crystal & space group & system & functional & remark & result \\
\hline
LiMg2Sn & Cm & (010) surface, 9.7 Å film & PBE+D3(BJ) & doubtful: it includes the strain energy of another functional's geometry & surface energy per unit area 0.8 J/m2 \\
A15 Nb3Sn & Pm-3n & neutral Sn-on-Nb antisite, 32-atom cell & optB88-vdW & - & D(E) averaged from about 0.4 eV below to about 0.4 eV above E$_{F}$ 0.936 states/eV per atom \\